First-principles data

NiRu2Ga3 (P4/mmm) by r2SCAN meta-GGA -> absorption of a small sphere in water (400 to 700 nm) 18 μm²/μm³, absorption of a small sphere in water (700 to 1350 nm) 8.9 μm²/μm³
SrRhAlSi2 (I-4m2) by r2SCAN meta-GGA -> absorption of a small sphere in water (400 to 700 nm) 15 μm²/μm³, absorption of a small sphere in water (700 to 1350 nm) 6.7 μm²/μm³
MgRhCuGa (Pmmm) by r2SCAN meta-GGA -> absorption of a small sphere in water (400 to 700 nm) 22 μm²/μm³, absorption of a small sphere in water (700 to 1350 nm) 6.3 μm²/μm³
Nb2MoS6 (C2/m) by r2SCAN+rVV10 -> absorption of a small sphere in water (400 to 700 nm) 14 μm²/μm³, absorption of a small sphere in water (700 to 1350 nm) 4.7 μm²/μm³
Tl3AuO6 (P-1) by r2SCAN meta-GGA -> absorption of a small sphere in water (400 to 700 nm) 7.7 μm²/μm³, absorption of a small sphere in water (700 to 1350 nm) 1.4 μm²/μm³
Sr4Mg3Ag2 (C2/m) by r2SCAN meta-GGA -> absorption of a small sphere in water (400 to 700 nm) 43 μm²/μm³, absorption of a small sphere in water (700 to 1350 nm) 4.8 μm²/μm³
La4SbSeS2 (P2/m) by r2SCAN+rVV10 -> absorption of a small sphere in water (400 to 700 nm) 16 μm²/μm³, absorption of a small sphere in water (700 to 1350 nm) 21 μm²/μm³
TiIrSi (P-62m) by r2SCAN meta-GGA -> absorption of a small sphere in water (400 to 700 nm) 11 μm²/μm³, absorption of a small sphere in water (700 to 1350 nm) 3.8 μm²/μm³
CuPd4Se8 (F-43m) by r2SCAN meta-GGA -> absorption of a small sphere in water (400 to 700 nm) 17 μm²/μm³, absorption of a small sphere in water (700 to 1350 nm) 4.2 μm²/μm³
AgSnGeS4 (Imma) by r2SCAN meta-GGA -> absorption of a small sphere in water (400 to 700 nm) 5.2 μm²/μm³, absorption of a small sphere in water (700 to 1350 nm) 2.5 μm²/μm³
yttrium trialuminide (P63/mmc) by r2SCAN meta-GGA -> absorption of a small sphere in water (400 to 700 nm) 10 μm²/μm³, absorption of a small sphere in water (700 to 1350 nm) 3.9 μm²/μm³
TlCrBrCl2 (P4/mmm) by r2SCAN+U+rVV10 -> absorption of a small sphere in water (400 to 700 nm) 0.80 μm²/μm³, absorption of a small sphere in water (700 to 1350 nm) 18 μm²/μm³
LaTa2Ni9 (R-3m) by r2SCAN meta-GGA -> absorption of a small sphere in water (400 to 700 nm) 14 μm²/μm³, absorption of a small sphere in water (700 to 1350 nm) 2.9 μm²/μm³
BaMgSn2 (Pnma) by r2SCAN meta-GGA -> absorption of a small sphere in water (400 to 700 nm) 11 μm²/μm³, absorption of a small sphere in water (700 to 1350 nm) 3.5 μm²/μm³
Sc5P3 (P63/mcm) by r2SCAN meta-GGA -> absorption of a small sphere in water (400 to 700 nm) 17 μm²/μm³, absorption of a small sphere in water (700 to 1350 nm) 7.8 μm²/μm³
Y2MgTiN (P4/mmm) by r2SCAN meta-GGA -> absorption of a small sphere in water (400 to 700 nm) 17 μm²/μm³, absorption of a small sphere in water (700 to 1350 nm) 6.9 μm²/μm³